| Formula | Symmetry | System | Theory | Remark | Result |
|---|---|---|---|---|---|
| beta-Ga2O3 | - | Tc on Ga's site, on the Ga site with 6 O neighbours at a mean 2.00 Å, net spin 2 μB at charge +2 and 3 μB at charge +1 | DFT-r2SCAN | the host also self-traps holes; from an extrapolated curve; such barriers missed their lab check, and real ones can be far lower | Eb (Marcus), hole capture, q = +1 0.08 eV |
| ScGe2 | Cmcm, no. 63 | - | DFT-r2SCAN | not checked against measurements | Sc p contribution to the projected density of states at the Fermi level 1 %; Sc d contribution to the projected density of states at the Fermi level 47 %; Ge s-state weight in the summed PDOS at EF 5 %; Ge p contribution to the projected density of states at the Fermi level 45 %; Ge d contribution to the projected density of states at the Fermi level 1 % |